Computed values

LDA gives CaPtP (space group No. 187) a density of states within about 0.2 eV of the Fermi level of 0.416 states/eV per atom and a mean Fermi velocity of 6.607 10⁵ m/s.

evGW@r²SCAN gives Cu3PSSe3 (space group Cm) a calculated smallest direct gap of 0.824 eV.

CAM-B3LYP gives Cd2Zn2SSe3 (space group Amm2) an elastic Debye temperature of 252.4 K.

r²SCAN gives AgSn$_{2}$Br$_{5}$ (space group No. 15) a mean distance from the Sn site to its 8 nearest neighbours of 3.311 Å.

PET-OMat-S (machine-learned potential) predicts that Li$_{2}$BaCaAs$_{2}$ (space group No. 164) has a shear modulus (Hill average) of 29.40 GPa, a Young's modulus (Hill average) of 70.93 GPa, an elastic constant C11 of 84.88 GPa, an elastic constant C12 of 18.97 GPa, an elastic constant C13 of 23.51 GPa and an elastic constant C33 of 62.95 GPa.

PET-OMat-S (machine-learned potential) predicts that MgSbSe$_{2}$Br (space group No. 12) has a volume of 27.4 Å³ per atom.

GGA-PBEsol gives RbBaBi (space group No. 129) a lowest optical phonon at the zone centre (negative if imaginary) of 40.37 cm⁻¹.

HSEsol predicts that Ca$_{3}$GaO (space group No. 221) ((001)-plane biaxial strain: -1.6%) (remark: doubtful: the k-mesh, or the interpolation on it, may be too coarse) has an energy relative to the unstrained cell of 4.812 meV/atom and a mean in-plane stress, positive in tension of -2.130 GPa.